* IrPt₃B₂ [C2/m, no. 12]: r2SCAN permittivity at 633 nm (ε1) -2.6, permittivity at 633 nm (ε2) 15